MACE-MPA-0 (machine-learned potential) predicts that β-MnO₂ ((001) plane strained biaxially by -1.2%) has a strain energy per atom of 2.478 meV per atom and an average in-plane normal stress (+ tensile, − compressive) of -3.508 GPa.